Calculated properties

Compound, Space group, System, Method, Remark, Result
Cu2HgSnS4, "I-42m, no. 121", -, PET-OMAD-S (machine-learned potential), -, formation energy -0.34 eV per atom
CdMnSn, "P4/nmm, no. 129", -, rev-vdW-DF2, not the ground state, density of states within about 0.4 eV of the Fermi level 0.739 states/eV per atom; largest spin moment on one atom 3.311 μB
Ba3RaF8, "Pm-3m, no. 221", -, r²SCAN+SOC, -, hole mass (harmonic mean over directions) 3.990 m_e; energy of mixing from RaF2 and BaF2 in the Fm-3m structure 2.453 meV/atom
Al2Ga2P2AsSb, Pmm2, -, LAK, -, computed smallest direct gap 1.206 eV
Ca2AuN, "R-3m, no. 166", -, EV93, doubtful, hole mass (harmonic mean over directions) 2.703 m_e
TaWN, "P31m, no. 157", on the lattice of TaNbN, r²SCAN-L, -, density of states within about 0.2 eV of the Fermi level 0.486 states/eV per atom
Cu3NbSe2Te2, "Cmm2, no. 35", -, r²SCAN, -, bulk modulus 37 GPa
Si4GeC3, Cm, -, vdW-DF3-opt2, -, computed band gap 0.00 eV
CsRb2Mg3H9, "R3m, no. 160", -, GGA-PBEsol, -, mean electron effective mass 0.38 electron masses
La2S2HF, "P-6m2, no. 187", -, SevenNet-l3i5 (machine-learned potential), -, shear modulus (Hill average) 36.45 GPa; Young's modulus (Hill average) 94.70 GPa; elastic constant C11 158.1 GPa; elastic constant C12 86.80 GPa; elastic constant C13 39.42 GPa; elastic constant C33 98.77 GPa
PbRuTeO6, "P312, no. 149", -1% biaxial strain in the (0001) plane, DFT-LDA, -, net magnetic moment 0.22 μB per atom
Na2TaSBr5, "I4mm, no. 107", -, r²SCAN, -, volume 31.8 Å³ per atom
Y2HfNiCu2Al3, "Amm2, no. 38", -, r²SCAN, -, volume 17.8 Å³ per atom
PdAg2, P-3m1, -, r²SCAN, -, lowest optical phonon at the zone centre (negative if imaginary) 68.61 cm⁻¹
Cd5SSe3Te, "R3m, no. 160", -1.2% uniaxial strain along [11-20], PET-MAD-S 1.6 (machine-learned potential), -, volume 29.2 Å³ per atom
CdLaYAl, "F-43m, no. 216", -, GGA-PBEsol, -, lowest optical phonon at the zone centre (negative if imaginary) 99.63 cm⁻¹
SrPbHf2O6, Imm2, +1% uniaxial strain along [001], GGA-PBEsol, -, "energy relative to the unstrained cell 0.958 meV/atom; uniaxial stress, positive in tension 2.251 GPa"
MnRuPdAl, "F-43m, no. 216", -, PET-OMat-S (machine-learned potential), not the ground state, formation energy -0.45 eV per atom
RbScGeCl6, "P312, no. 149", -2.25% biaxial strain in the (10-10) plane, GGA-PBEsol, -, lowest optical phonon at the zone centre (negative if imaginary) 20.39 cm⁻¹
MgZn2Al3, Cmmm, on the lattice of MgZn2Ga3, GGA-PBEsol, -, lowest optical phonon at the zone centre (negative if imaginary) 92.32 cm⁻¹
BiPO4, "Cmcm, no. 63", at 6 GPa, HSE06+BSE, -, binding energy of the lowest direct exciton 0.485 eV; energy of the lowest bright exciton 5.024 eV; refractive index at 589 nm with excitons 2.159
Hf2TiS3Se3, P3m1, -, optB88-vdW, -, computed smallest direct gap 0.267 eV
Be3CdS3Se, "R3m, no. 160", -, DFT-LDA, -, hole mass (harmonic mean over directions) 0.451 m_e
CoNiZn2, P4/mmm, -, GGA-PBEsol, -, elastic Debye temperature 428.6 K
In2AsN, "P4/mmm, no. 123", at 8 GPa, PET-OMat-S (machine-learned potential), -, volume 17.4 Å³ per atom
W2MoCr, Fm-3m, -, PET-OMAD-S (machine-learned potential), -, volume 14.5 Å³ per atom
Li2RaSiS4, "I-42m, no. 121", -, r²SCAN+D3(BJ), -, computed band gap 3.23 eV
Mg4IrAuSn2, "P-6m2, no. 187", -, GGA-PBEsol, -, formation energy -0.36 eV per atom
Y3InN, "Pm-3m, no. 221", -, DFT-LDA, without LO-TO splitting, highest zone-center phonon frequency 432 cm⁻¹
SrCu4Sb2, "R-3m, no. 166", -, GGA-PBEsol, -, volume 18.8 Å³ per atom
Ca2Ge2TeSe3, Pm, -, r²SCAN, -, hole mass (harmonic mean over directions) 0.534 m_e; highest zone-centre vibration of the computed cell 224.4 cm⁻¹; energy of mixing from CaGeTe2 and CaGeSe2 in the R-3m structure 12.60 meV/atom
Re2NiSn3, "Cmmm, no. 65", -, SevenNet-0 (machine-learned potential), -, highest zone-centre vibration of the computed cell 203.3 cm⁻¹